Computed values

Within HSE06 ΔSCF on r2SCAN+rVV10 geometries, a surface Al atom (bonded to 6 O; 2.0 Å below the adsorbate-free surface's top heavy atom) beside reacted HCl (split into Cl (on Al) and H (on O)) on non-crystalline Al2O3 carrying 7.2 OH per nm² of surface (0.90 nm⁻² coverage) (remark: its lab check passed, but had no case like this; one small patch, and a learned potential made the glass; the surface is metastable, as it has a lower form; other products may be lower) is found to have a core-level Al 2p3/2 binding-energy shift (relative to the substrate's own line) of 0.83 eV.